Calculated properties

| Compound | Case | Functional | Remark | Total energy relative to the AbA BcA stacking configuration [meV per unit cell] | vdW gap d_vdW (atomic plane to atomic plane) [angstrom] | Electrostatic potential difference (vacuum above minus vacuum below) [mV] |
|---|---|---|---|---|---|---|
| bilayer of PtSSe (Se-Pt-S from the bottom) on H-MoTe2 in AbA AbC stacking | anion positions in capital letters, lowest plane first, strained to remove the lattice mismatch | r²SCAN+rVV10 | not checked against measurements | 85.41 | 4.058 | -780.8 |